DFT results

Calculations on LaBi2AlO6 (R3) with PBEsol yield a lattice constant a of 5.833 Å and a lattice constant c of 14.44 Å.
Calculations on the neutral Sn vacancy (site 2 of 3) in SnNiAuIn (P3m1, no. 156) (36-atom cell, from the pure elements) with GAM (remark: doubtful: it includes the strain energy of another functional's geometry) yield a defect formation energy of 0.87 eV.
Calculations on Ge substituting for Ta in Ba2BiTaO6 (R-3) (1 in 4) with r²SCAN yield a substitution energy of 6.49 eV.
With GW (G₀W₀@r2SCAN), we obtain for Zn substituting for In in H2InAsO5 (P-1) (1 in 4) a calculated gap between filled and empty levels of 2.686 eV.
With PBEsol, we obtain for ScLa₄ (110) (I4/mmm, no. 139) (10.2 Å film) a work function of 2.90 eV.
With PBEsol, we obtain for a Cu-on-Ni substitution in InNi₄Pd (F-43m, no. 216) (6.25% Cu) a density of states within about 0.4 eV of the Fermi level of 1.132 states/eV per atom.
Calculations on an Au-on-In substitution in β-InSe (P6₃/mmc, no. 194) (1 in 16) with HSE06+D3(BJ) (remark: doubtful) yield a substitution energy of 2.46 eV.
Calculations on the neutral Ir vacancy in Ir₂Hf₂La (I4/mmm, no. 139) (25-atom cell, from the pure elements) with MACE-MPA-0 (machine-learned potential) yield a defect formation energy of 3.70 eV.
With HSE12s, we obtain for IrTa₈ (110) (I4/mmm, no. 139) (6.8 Å film) a calculated band gap of 0.00 eV.
Calculations on a Sn-on-Si substitution (site 4 of 4) in 8H-SiC (P6₃mc, no. 186) (12.5% Sn) with HSE06 yield a lattice constant a of 3.134 Å, a lattice constant c of 20.57 Å, a mean distance from the doped site to its 4 nearest neighbours of 2.073 Å and a change in volume per atom of 6.396 %.
Calculations on Pd₂Sc₃ (110) (P4/mmm, no. 123) (6.9 Å film) with r²SCAN yield a mean distance to the nearest neighbour of 2.776 Å, a distance between the film's outermost nuclei of 4.723 Å and a shortest distance between two atoms of 2.673 Å.
With HSE06, we obtain for CrMo₈W₂ (001) (C2/m, no. 12) (13.4 Å film) a work function of 3.76 eV.
With LDA, we obtain for a Co-on-Cr substitution in CrMo₃ (Pm-3n, no. 223) (1 in 8) a density of states within about 0.4 eV of the Fermi level of 0.824 states/eV per atom.
With optB88-vdW, we obtain for a sheet of Pt₂SnTiSe₈ (Cm, no. 8) (3 layers) (remark: doubtful: the reference from which the result counts may be unsound) an electron affinity of 5.14 eV.
Calculations on the (101) surface of Sr3Ga2O6 (I4/mmm) (3.8 Å film) with r²SCAN yield an electron affinity of 2.93 eV.
With optB88-vdW, we obtain for a Cd-on-Mg substitution in Ga₂TiMg (P4/mmm, no. 123) (1 in 8) (remark: doubtful: it includes the strain energy of another functional's geometry) a substitution energy of 0.40 eV.
With rVV10, we obtain for RhCaSiN (100) (P4/nmm, no. 129) (5.8 Å film) a work function of 4.01 eV.
With optB88-vdW, we obtain for a neutral Ca-on-Au antisite (next to 10 Au and 2 Ca) in CaAu7 (Fm-3m) (32-atom cell, Ca-rich) (remark: doubtful: it includes the strain energy of another functional's geometry) a defect formation energy of -1.49 eV.
With HSE06, we obtain for the neutral Ag vacancy in AgTaS₂ (P6₃/mmc, no. 194) (32-atom cell, from the pure elements) (remark: doubtful: it includes the strain energy of another functional's geometry) a defect formation energy of -0.01 eV.
With r2SCAN+SOC, we obtain for a Ru-on-Si substitution in AlB2-type YSi₂ (1 in 16) a substitution energy of -2.28 eV.
Calculations on the (010) surface of VPd5 (Cmmm) (22.8 Å film) with HSE06 yield a calculated band gap of 0.00 eV.
Calculations on ZnMgSSe (11-20) (R3m, no. 160) (8.0 Å film) with vdW-DF-cx yield an ionization potential of 6.10 eV.
Calculations on Nb₂Sb₁₂Te₂₁ (P1, no. 1) (close pair) with r²SCAN yield a calculated gap between filled and empty levels of 0.096 eV.
Calculations on a Ge-on-Si substitution (5-fold site) in Ir₄VLa₂Si₃ (P-4m2, no. 115) (1 in 9) with HSE06 yield a density of states within about 0.4 eV of the Fermi level of 0.402 states/eV per atom, a spin polarisation near the Fermi level of -6.60 % and a largest spin moment on one atom of 1.514 μB.